Q: What does B3LYP-D4/C-PCM give for the aqueous cleavage of the Ge-Ge bond of Ge(OGeH$_3$)(GeH$_3$)$_2$-GeH$_3$ (a cluster model of germanium under its native oxide) by OH⁻ (3 further explicit waters, etchant at 1 mol/L, direct path with no adduct) (remark: this method missed its lab check; ωB97M-V's barriers for Ge and SiGe are far above those from measured etch rates)?
A: The rise in G at 25 °C evaluated between the same two points as the ωB97M-V barrier is 91.2 kJ/mol.

Task: estimate the B3LYP-D4/C-PCM result for wet-chemical scission of the titanium silicate model compound Ti(OSiH$_3$)$_2$(OH)–OSiH$_3$ at its Ti–O bond by aqueous H$_2$O$_2$ along a pathway that conserves the O–O bond (3 further explicit waters, etchant at 1 mol/L, a path on which the metal first binds the new group) (remark: this method missed its lab check; the metal has fewer neighbors than in many solids, so may react far more easily than its film; the metal may hold too few waters; ωB97M-V's barriers on metals are below measured ones; forms with a further bridge, which can be much lower, were left out).
Answer: rise in G at 25 °C evaluated between the same two points as the ωB97M-V barrier 54.1 kJ/mol